Formula, Case, Method, Remark, Ground-state Bader charge of O [e], "Bader atomic charge q(O) in the core-hole final state, hole charge counted [e]"
amorphous HfO2 surface at a coverage of 6.7 OH per nm², "surface O atom (bonded to 2 Hf, and to N of the adsorbate; 2.2 Å below the adsorbate-free surface's top heavy atom) beside intact adsorbed NH, adsorption density 0.84 nm⁻²", r2SCAN on r2SCAN+rVV10 geometries, "one small patch, and a learned potential made the glass; a bond of the surface opens", -0.88, -0.53